Computed values

Formula	Symmetry	Case	Theory	Result
F6Mg2Sr(11-20) surface	P-31m, no. 162	slab thickness = 5.2 Å	HSE06	calculated minimum direct energy gap 8.319 eV
chromium gallium carbide (Cr2GaC)	R-3m, no. 166	neutral chromium vacancy (V_Cr), 28-atom supercell, elemental reference states	PBEsol	formation energy E_f 1.70 eV